Computed values

β-Si3N4(0001) with 6.0 OH and 6.0 NH per nm², reaction O-H* + Ru(tmm)(CO)3 → O-Ru(CO)3(tmm·H)* (Ru(tmm)(CO)3 = tricarbonyl(trimethylenemethane)ruthenium) at a full inhibitor layer of (dimethylamino)trimethylsilane (bound by SiMe3(NMe2) + H* → SiC3H9* + C2H7N; 2.0 per nm²), less one molecule per cell,, 1.50 nm² cell, gas at 10 Pa
functional: transition-state theory on optB88-vdW//r2SCAN+rVV10
remark: not checked against measurements; the product can fall back, so it assumes a further step that takes 1 s; the slab has a lower form; with estimated vibrations
lg(r_net / s⁻¹) per site, competing pathways excluded, T = 150 °C: -7.0
lg(r_net / s⁻¹) per site, competing pathways excluded, T = 250 °C: -7.3
lg(r_net / s⁻¹) per site, competing pathways excluded, T = 350 °C: -8.4

bare Cu(111) surface, reaction Ru(tmm)(CO)3 → Ru(tmm)(CO)2* + CO* (Ru(tmm)(CO)3 = tricarbonyl(trimethylenemethane)ruthenium) at a full inhibitor layer of 2,2,6,6-tetramethyl-3,5-heptanedione (enol) (bound by Hthd → C11H19O2* + ½ H2; 1.3 per nm²), less one molecule per cell,, 1.48 nm² surface unit cell, gas-phase pressure of 10 Pa
functional: transition-state theory on optB88-vdW//r2SCAN+rVV10
remark: not checked against measurements; an unconfirmed saddle; the inhibitors move aside, over an unknown barrier; the product can fall back, so it assumes a further step that takes 1 s; with estimated vibrations
lg(r_net / s⁻¹) per site, competing pathways excluded, T = 150 °C: 1.9
lg(r_net / s⁻¹) per site, competing pathways excluded, T = 250 °C: -0.9
lg(r_net / s⁻¹) per site, competing pathways excluded, T = 350 °C: -2.8

amorphous SiO₂ surface with an OH density of 4.1 nm⁻², reaction O-[C3H9Si]* + Hf(NO3)4 → O-Hf(NO3)3* + [C3H9Si]NO3 at a full inhibitor layer of (dimethylamino)trimethylsilane (bound by SiMe3(NMe2) + H* → SiC3H9* + C2H7N; 2.8 per nm²), 1.45 nm² surface unit cell, gas-phase pressure of 10 Pa
functional: transition-state theory on ωB97M-V//r2SCAN+rVV10
remark: not checked against measurements; one patch of a glass that a learned potential made; the slab has a lower form; with estimated vibrations
lg(r_net / s⁻¹) per site, competing pathways excluded, T = 150 °C: -15.1
lg(r_net / s⁻¹) per site, competing pathways excluded, T = 250 °C: -12.6
lg(r_net / s⁻¹) per site, competing pathways excluded, T = 350 °C: -11.0

bare W(110) surface, reaction Hf(MeCp)2Me(OMe) → C14H19HfO* + H* (by C-H scission; Hf(MeCp)2Me(OMe) = methoxo(methyl)bis(methylcyclopentadienyl)hafnium) at a full inhibitor layer of acetic acid (bound by AcOH → C2H3O2* + ½ H2; 7.4 per nm²), less one molecule per cell,, 1.48 nm² surface unit cell, gas-phase pressure of 10 Pa
functional: transition-state theory on r2SCAN+rVV10
remark: not checked against measurements; a product has no bond to the surface, and might desorb; an unconfirmed saddle; assumes that the H is carried off; with estimated vibrations
lg(r_net / s⁻¹) per site, competing pathways excluded, T = 150 °C: -24.3
lg(r_net / s⁻¹) per site, competing pathways excluded, T = 250 °C: -20.5
lg(r_net / s⁻¹) per site, competing pathways excluded, T = 350 °C: -17.9

bare Ru(0001), reaction AlMe2(OiPr) → AlMe(OiPr)* + Me* (AlMe2(OiPr) = isopropoxodimethylaluminium) at a full inhibitor layer of acetylacetone (enol) (bound by Hacac → C5H7O2* + ½ H2; 2.5 per nm²), less one molecule per cell,, 1.57 nm² cell, gas at 10 Pa
functional: transition-state theory on r2SCAN+rVV10
remark: not checked against measurements; other bonds change too; with estimated vibrations
lg(r_net / s⁻¹) per site, competing pathways excluded, T = 150 °C: 4.4
lg(r_net / s⁻¹) per site, competing pathways excluded, T = 250 °C: 4.3
lg(r_net / s⁻¹) per site, competing pathways excluded, T = 350 °C: 4.3

clean TiN (100) facet, reaction MoCl5 → MoCl4* + Cl* at a full inhibitor layer of butanal (bound by butanal → C4H7O* + ½ H2; 5.6 per nm²), less one molecule per cell,, 1.78 nm² surface unit cell, gas-phase pressure of 10 Pa
functional: transition-state theory on optB88-vdW//r2SCAN+rVV10
remark: not checked against measurements; a product has no bond to the surface, and might desorb; from a constrained structure, not a true saddle; its electronic state is in doubt; the adsorbed precursor is ionized, so this holds only at about one per cell; the product can fall back, so it assumes a further step that takes 1 s; with estimated vibrations
lg(r_net / s⁻¹) per site, competing pathways excluded, T = 250 °C: 2.0
lg(r_net / s⁻¹) per site, competing pathways excluded, T = 400 °C: -0.2
lg(r_net / s⁻¹) per site, competing pathways excluded, T = 550 °C: -2.8

amorphous Al2O3 with 7.2 OH per nm², reaction HfI4 → HfI3* + I*, 1.11 nm² cell, gas at 10 Pa
functional: transition-state theory on rev-vdW-DF2//r2SCAN+rVV10
remark: this method missed its lab check on sticking probabilities; includes a surface proton's move; one patch of a glass that a learned potential made; other bonds change too; the product can fall back, so it assumes a further step that takes 1 s; the slab has a lower form
lg(r_net / s⁻¹) per site, competing pathways excluded, T = 150 °C: -2.0
lg(r_net / s⁻¹) per site, competing pathways excluded, T = 250 °C: -1.7
lg(r_net / s⁻¹) per site, competing pathways excluded, T = 350 °C: -1.7
lg(r_net / s⁻¹) per site, competing pathways excluded, T = 450 °C: -3.3

bare Mo(110) surface, reaction [C5H4N]* + Hf(NMe2)4 → NMe2* + [C5H4N]Hf(NMe2)3* (Hf(NMe2)4 = tetrakis(dimethylamido)hafnium) at a full inhibitor layer of pyridine (bound by pyridine → C5H4N* + ½ H2; 4.6 per nm²), less one molecule per cell,, 1.54 nm² surface unit cell, gas-phase pressure of 10 Pa
functional: transition-state theory on rev-vdW-DF2//r2SCAN+rVV10
remark: not checked against measurements; from a constrained structure, not a true saddle; the product can fall back, so it assumes a further step that takes 1 s; with estimated vibrations
lg(r_net / s⁻¹) per site, competing pathways excluded, T = 150 °C: -17.1
lg(r_net / s⁻¹) per site, competing pathways excluded, T = 250 °C: -17.2
lg(r_net / s⁻¹) per site, competing pathways excluded, T = 350 °C: -17.5

amorphous HfO₂ surface with an OH density of 6.7 nm⁻², reaction Hf(NMe2)4 → HfC8H24N4(H)* (in which the surface's O-H bond parts, with what it took from the surface in brackets; Hf(NMe2)4 = tetrakis(dimethylamido)hafnium) at a full inhibitor layer of 1,2,4-triazole (bound by triazole + OH* → C2H2N3* + H2O; 4.2 per nm²), 1.19 nm² surface unit cell, gas-phase pressure of 10 Pa
functional: transition-state theory on optB88-vdW//r2SCAN+rVV10
remark: not checked against measurements; one patch of a glass that a learned potential made; the product can fall back, so it assumes a further step that takes 1 s; with estimated vibrations
lg(r_net / s⁻¹) per site, competing pathways excluded, T = 150 °C: 3.9
lg(r_net / s⁻¹) per site, competing pathways excluded, T = 250 °C: -0.4
lg(r_net / s⁻¹) per site, competing pathways excluded, T = 350 °C: -3.7

amorphous TiO₂ surface with an OH density of 4.1 nm⁻², reaction Ru(tmm)(CO)3 → Ru(tmm)(CO)2* + CO (Ru(tmm)(CO)3 = tricarbonyl(trimethylenemethane)ruthenium) at a full inhibitor layer of trimethoxy(propyl)silane (bound by Si(nPr)(OMe)3 + H* → SiC5H13O2* + CH4O; 2.0 per nm²), 1.46 nm² surface unit cell, gas-phase pressure of 10 Pa
functional: transition-state theory on optB88-vdW//r2SCAN+rVV10
remark: not checked against measurements; one patch of a glass that a learned potential made; with estimated vibrations
lg(r_net / s⁻¹) per site, competing pathways excluded, T = 150 °C: -12.5
lg(r_net / s⁻¹) per site, competing pathways excluded, T = 250 °C: -10.3
lg(r_net / s⁻¹) per site, competing pathways excluded, T = 350 °C: -8.8